Computed values

With MGGAC, we obtain for a SrNiGeN(100) slab (P4/nmm) (t_film = 7.5 Å) (remark: doubtful) an E_vac − EF of 2.97 eV. Calculations on In incorporated on the Si sublattice (In_Si) in B20 nickel monosilicide (1 out of 16) with DFT (PBEsol) yield an energy of substitution of 1.04 eV. With hybrid DFT (HSE06), we obtain for the neutral W self-interstitial (W_i) in Ba2La2ZnW2O12 (R-3) (38-atom supercell, elemental reference states) (remark: doubtful: it includes the strain energy of another functional's geometry) a ΔEf of 5.35 eV. Calculations on a (110) film of HfTiMoNi (about 9 Å thick, with Co for the outermost Ni) with DFT (r2SCAN) (remark: doubtful) yield a DOS within ~0.2 eV of EF of 0.744 states/eV per atom, a spin polarization near the Fermi level of -12.11 % and a max. atomic spin moment ms of 1.327 μB.